Crystal & Symmetry & Case & Functional & Remark & Result \\
\hline
double perovskite Ba$_{2}$TmNbO$_{6}$ & - & lanthanum at the barium position, optimal growth conditions for forming the defect & r²SCAN with HSE06 band edges & further charges may be stable & E$_{form}$ (E$_{F}$ at midgap) -0.98 eV \\
orthorhombic AuZn$_{3}$ & Pmmn, #59 & 197Au Mössbauer spectroscopy & DFT (r2SCAN) & - & nuclear quadrupole splitting of Au -0.32 mm/s; electric field gradient V$_{zz}$ at Au -2.76 ×10²¹ V/m²; asymmetry parameter of the electric field gradient at Au 0.73 \\
orthorhombic Sm$_{3}$Co$_{3}$Ga & Cmcm, #63 & - & DFT (r2SCAN) & - & energy above the ground-state hull 50 meV atom⁻¹ \\
Mo(110)/orthorhombic perovskite-structured LaScO$_{3}$(010) stack & - & - & r²SCAN+rVV10 & this method failed a lab check: a work of adhesion's change between two substrates & work of separation (WoS) 1.36 J/m2; work of adhesion (capped at twice the metal surface energy) 1.36 J/m2; equilibrium contact angle 127 deg \\
rhombohedral Ca$_{2}$BiZrO$_{6}$ & R3, #146 & - & hybrid DFT (HSE06) & - & max. abs. magnetic moment per O atom (within atomic spheres) 0.15 μB; max. abs. magnetic moment per Bi atom (within atomic spheres) 0.12 μB \\
tetragonal MoCrRh$_{2}$ & I4/mmm, #139 & - & r²SCAN+SOC & - & magnetocrystalline anisotropy K 2.52 MJ/m³; magnetic anisotropy ΔE 0.88 meV per magnetic atom \\
Ba8PdP2 & C2/m & - & DFT (r2SCAN) & - & calculated E$_{g}$ 0.00 eV \\
M'-type lutetium orthotantalate & - & - & DFT (r2SCAN) & - & polaronic hole mass 7.7 m0 \\